First-principles data

r2SCAN run on InP (indium monophosphide), pair made of Si incorporated on the In sublattice and O incorporated on the P sublattice, charge 0 (remark: such values missed their lab check, which had only other elements; one k-point can split like atoms by about 0.3 eV) finished: In 3d XPS binding energy shift from the pristine host (initial-state approximation, one atom 2.6 Å away from the defect center) = 0.65 eV, initial-state In 3d core-level shift (CLS) in binding energy vs. pristine bulk, mean over 2 atoms 2.9 Å from the defect centre = 0.18 eV, phosphorus 2p initial-state chemical shift in binding energy, referenced to the perfect lattice and averaged over the 2 atoms in the lower-valued of 2 distinct sets lying 3.1 Å from the centre of the defect = 0.25 eV, initial-state P 2p core-level shift (CLS, binding-energy scale) from pristine bulk for one atom in the shell 3.1 Å from the defect center, higher in value of the shell's 2 site classes = 0.38 eV, initial-state P 2p core-level shift (CLS) in binding energy vs. pristine bulk, mean over 4 atoms 4.1 Å from the defect centre = 0.05 eV, initial-state In 3d core-level shift (CLS) in binding energy vs. pristine bulk, mean over 2 atoms 4.2 Å from the defect centre = 0.07 eV